According to HSE06 hybrid DFT, intermetallic SrAu2MgSn (I-4m2) has a lowest zone-center optical phonon frequency (negative if imaginary) of 52.79 cm⁻¹.
At the r2SCAN meta-GGA level, intermetallic Zr3In (P6_3/mmc) shows a lowest zone-center optical phonon frequency (negative if imaginary) of 91.75 cm⁻¹.